First-principles data

gas-phase ligand-exchange reaction TaBr₅ + TiCl₄ → TaBr₄Cl + TiBrCl₃ by ωB97X-D3(BJ) → Ta-Br distance (reacting bond in the first reactant) 2.46 Å, Ta-Br Mayer bond order (reacting bond in the first reactant) 1.15, Hirshfeld charge on the Ta in the first reactant 0.48 e, Ti-Cl distance (reacting bond in the second reactant) 2.16 Å, Ti-Cl Mayer bond order (reacting bond in the second reactant) 1.20, Hirshfeld charge on the Ti in the second reactant 0.42 e
single Cu atom adsorbed on Pt(111) at a biaxial strain of −1.5% by RPBE (remark: the same calculation in r2SCAN+rVV10 missed its lab check on metal adatoms) → adsorption energy from the free atom (negative if bound) -2.725 eV
OH-terminated m-HfO₂(001) (7.6 bridging OH nm⁻²), Si atom (bonded to 4 Cl, and to O of the surface) of intact adsorbed SiCl4, coverage 0.95 per nm² by PBEsol ΔSCF on r²SCAN+rVV10 geometries (remark: not checked against measurements) → core-level Si 2p3/2 binding-energy shift (relative to Si bonded to 4 Cl in gaseous SiCl4) -1.63 eV
Y-doped antipolar orthorhombic Pbca Hf₀.₂₅Zr₀.₇₅O₂ with 6.25% Y on the cation sites and 1.56% charge-compensating O vacancies on the O sites, stress-free, one quasi-random Zr23Hf7Y2O63 cell by r²SCAN+rVV10 (remark: not checked against measurements) → energy relative to the polar Pca21 phase -11.0 meV per formula unit
a single W adatom on Ru(0001) with Pt in a quarter of its top layer by RPBE (remark: the same calculation in r2SCAN+rVV10 missed its lab check on metal adatoms; the added element's arrangement is assumed) → adsorption energy from the free atom (negative if bound) -6.204 eV
Pt(MeCp)Me3 adsorbed on bare Rh(111), coverage 1.01 per nm², intact by r²SCAN+rVV10 (remark: this method missed its lab check; partly dissociated, with a bond stretched by over 18%) → adsorption energy (negative if bound) -2.95 eV
sapphire (aluminium oxide), point defect Taᵢ, net spin 1 μB at charge 0 and 2 μB at charge -1, in a metastable form at charge 0 by HSE06 + one-dimensional multiphonon theory (remark: one charge is never the lowest (negative U); the spin is unsure; one vibration describes it poorly; from an extrapolated curve; such values missed their lab check badly, and real capture can be far faster) → direct multiphonon capture cross-section at 300 K (electron capture at charge 0) 3.4e-22 cm², direct multiphonon capture cross-section at 450 K (electron capture at charge 0) 7.3e-20 cm², direct multiphonon capture coefficient at 300 K (electron capture at charge 0) 6.4e-15 cm³/s, activation energy of the capture cross-section near 300 K (electron capture at charge 0) 0.40 eV
gaseous TiCpCl, name: chloro(cyclopentadienyl)titanium by G0W0@ωB97X-D3(BJ)//ωB97X-D3(BJ) (remark: not checked against measurements) → binding energy of occupied level 13 (counted from the highest, with levels of like energy grouped) 23.3 eV, binding energy of occupied level 14 (counted from the highest, with levels of like energy grouped) 27.5 eV